AlIn$_{3}$O$_{6}$ in R3, No. 146, neutral Al vacancy defect, supercell of 40 atoms by GGA-PBE => mean outward shift of the defect site's first shell of neighbours 0.233 Å, largest shift of a host atom 0.267 Å
magnesium phosphide in P$\bar{3}$m1, No. 164, neutral Mg vacancy defect (6-fold site), supercell of 30 atoms by GGA-PBEsol => mean outward shift of the defect site's first shell of neighbours 0.132 Å, largest shift of a host atom 0.234 Å
MnPd2 in Pnma, neutral Mn-on-Pd antisite (site 1 of 2), 24-atom cell by r2SCAN meta-GGA => mean outward shift of the defect site's first shell of neighbours -0.003 Å, largest shift of a host atom 0.125 Å
Mg$_{2}$Co$_{3}$Ni$_{3}$C$_{2}$ in P$\bar{4}$m2, No. 115, neutral Co-on-Mg antisite defect (next to 4 Co and 8 Ni), supercell of 40 atoms by GGA-PBEsol => mean outward shift of the defect site's first shell of neighbours -0.100 Å, largest shift of a host atom 0.173 Å
gamma-tin nitride, neutral N vacancy defect, supercell of 28 atoms by GGA-PBE => mean outward shift of the defect site's first shell of neighbours 0.004 Å, largest shift of a host atom 0.153 Å
covellite copper(II) sulfide in P6$_{3}$/mmc, No. 194, neutral Cu vacancy defect (4-fold site), supercell of 36 atoms by GGA-PBE => mean outward shift of the defect site's first shell of neighbours 0.042 Å, largest shift of a host atom 0.129 Å
SnSiGe2 in P3m1, neutral Si vacancy (next to 3 Ge and 1 Sn), 32-atom cell by GGA-PBEsol => mean outward shift of the defect site's first shell of neighbours -0.489 Å, largest shift of a host atom 1.973 Å
PtNiTe$_{2}$ in R3m, No. 160, neutral Te-on-Pt antisite defect, supercell of 28 atoms by PBE+D3(BJ) => mean outward shift of the defect site's first shell of neighbours 0.173 Å, largest shift of a host atom 0.327 Å
TaNbS$_{4}$ in P6$_{3}$/mmc, No. 194, neutral Ta vacancy defect, supercell of 36 atoms by PBE+D3(BJ) => mean outward shift of the defect site's first shell of neighbours -0.005 Å, largest shift of a host atom 0.125 Å
kalsilite (KAlSiO4) in P63, neutral Al vacancy, 42-atom cell by GGA-PBEsol => mean outward shift of the defect site's first shell of neighbours 0.284 Å, largest shift of a host atom 0.404 Å
rutile-type magnesium fluoride, neutral Mg vacancy defect, 24-atom supercell at +1.5% (001) epitaxial strain by GGA-PBE => mean outward shift of the defect site's first shell of neighbours 0.181 Å, largest shift of a host atom 0.197 Å
Hf$_{3}$Zr$_{2}$N$_{5}$ in C2/m, No. 12, neutral Zr vacancy defect, supercell of 30 atoms by r2SCAN meta-GGA => mean outward shift of the defect site's first shell of neighbours 0.057 Å, largest shift of a host atom 0.081 Å